DFT results

Formula & Space group & Case & Method & Remark & Result \\
\hline
rhombohedral YNi4ZnSn2 & R-3m, rhombohedral & (11-20) slab, 6.3 Å thick & DFT-LDA & doubtful: it includes the strain energy of another functional's geometry & γ_surf 1.8 J/m2 \\
Pd3AuBi6Sb2 & R-3 & - & DFT (PBEsol) & - & density of states N(E) averaged over approximately EF ± 0.4 eV 0.438 states/eV per atom \\
tetragonal Pd9Au2Ag & P4/mmm, tetragonal & neutral vacant Pd site (site 4 of 4), vs. pure elements, 24 atoms/cell & r²SCAN+D3(BJ)-ATM & - & ΔEf 1.2 eV \\
triclinic CrVMoO7 & P-1, triclinic & Sn at the Cr position, substituted fraction x = 1/4 & HSE12s & - & computed maximum bandgap in the neighbourhood of the Fermi energy 2.578 eV; computed HOMO-LUMO energy gap ΔEHL 2.578 eV; total magnetization of the cell 10 μ_B; largest local magnetic moment (spin contribution) 2.608 μ_B \\
trigonal Si4GeSn3 & P3m1, trigonal & In at the Sn position (site 1 of 3), dopant: In, 8.33% & r2SCAN meta-GGA & - & density of states N(E) averaged over approximately EF ± 0.4 eV 0.117 states/eV per atom \\
FeZn2Al6 & P-62m & - & DFT (PBEsol) & - & computed energy band gap 0.0 eV \\
monoclinic CaSb3 & C2/m, monoclinic & neutral vacant Ca site, 32-atom host supercell, Sb-rich regime & DFT-LDA & doubtful: it includes the strain energy of another functional's geometry & ΔEf 1.4 eV \\
tetragonal Co5Pt2Pd & I4/mmm, tetragonal & Ru at the Co position (next to 6 Co, 2 Pd and 4 Pt), substituted fraction x = 1/20 & DFT (PBEsol) & - & density of states N(E) averaged over approximately EF ± 0.4 eV 1.203 states/eV per atom; spin polarization near EF -51.82 %; total magnetization of the cell 38.22 μ_B; largest local magnetic moment (spin contribution) 1.885 μ_B \\
V2CrCo & P4/mmm & (110) surface, 4.1 Å film & N12 & - & density of states N(E) averaged over approximately EF ± 0.2 eV 1.454 states/eV per atom; spin polarization near EF -7.85 %; largest local magnetic moment (spin contribution) 0.371 μ_B \\
orthorhombic ScAsTe & Pnma, orthorhombic & (010) slab, 7.8 Å thick & DFT-LDA & - & CBM depth below vacuum 4.5 eV \\
tetragonal MnFe8 & I4/mmm, tetragonal & (110) slab, 11.8 Å thick & SOGGA & - & work function φ 4.9 eV \\
orthorhombic Fe8Co2Ni5Pt & Fmm2, orthorhombic & closely spaced impurity pair & r2SCAN meta-GGA & - & minimum Pt–Pt separation 2.714 Å \\